DFT results

crystal; case; theory; remark; result
bare (100) face of TiN; "reaction Ru(EtCp)2 → C14H17Ru* + H* (by C-H scission, on the surface's metal atoms; Ru(EtCp)2 = bis(ethylcyclopentadienyl)ruthenium) at a full inhibitor layer of butanoic acid (bound by nPrCOOH → C4H7O2* + ½ H2; 5.6 per nm²), 1.78 nm² cell"; rev-vdW-DF2//r2SCAN+rVV10; "not checked against measurements; from a constrained structure, not a true saddle"; "transition-state level, with the zero of energy at the separated reactants 4.39 eV; energy barrier with respect to the adsorbed state 4.91 eV; ΔETS = ETS(with inhibitor) − ETS(without inhibitor), best site on each surface 3.91 eV"
Ru(0001) (clean surface); "reaction Ru(acac)2(CO)2 → Ru(acac)2(CO)* + CO* (Ru(acac)2(CO)2 = bis(acetylacetonato)dicarbonylruthenium) at a full inhibitor layer of acetic acid (bound by AcOH → C2H3O2* + ½ H2; 7.6 per nm²), 1.57 nm² cell"; rev-vdW-DF2//r2SCAN+rVV10; "not checked against measurements; from a constrained structure, not a true saddle; its electronic state is in doubt; the inhibitors move aside, over an unknown barrier"; "transition-state level, with the zero of energy at the separated reactants 5.88 eV; energy barrier with respect to the adsorbed state 6.31 eV; ΔETS = ETS(with inhibitor) − ETS(without inhibitor), best site on each surface 8.88 eV"
bare Cu(111); "reaction [C6H6N]* + Si2Cl6 → Cl* + [C6H6N]Si(SiCl3)Cl2 at a full inhibitor layer of aniline (bound by aniline → C6H6N* + ½ H2; 5.4 per nm²), 1.48 nm² cell"; r2SCAN+rVV10; "not checked against measurements; a higher saddle may lie on the way; a surface atom is drawn up, over an unknown barrier; an inhibitor lifts off the surface, over an unknown barrier; an unconfirmed saddle"; "transition-state level, with the zero of energy at the separated reactants 1.63 eV; energy barrier with respect to the adsorbed state 1.97 eV"
dehydrated a-SiO2 (1.4 free OH nm⁻², strained and exposed Si); "reaction O-H* + Ru(tmm)(CO)3 → O-Ru(CO)3(tmm·H)* (Ru(tmm)(CO)3 = tricarbonyl(trimethylenemethane)ruthenium) at a full inhibitor layer of (dimethylamino)trimethylsilane (bound by SiMe3(NMe2) → SiC3H9* + C2H6N*; 0.7 per nm²), 1.45 nm² cell"; ωB97M-V//r2SCAN+rVV10; "not checked against measurements; one patch of a glass that a learned potential made; the slab has a lower form"; "transition-state level, with the zero of energy at the separated reactants 0.60 eV; energy barrier with respect to the adsorbed state 1.41 eV; ΔETS = ETS(with inhibitor) − ETS(without inhibitor), best site on each surface 0.22 eV; E(adsorbed products) − E(separated reactants) -0.85 eV"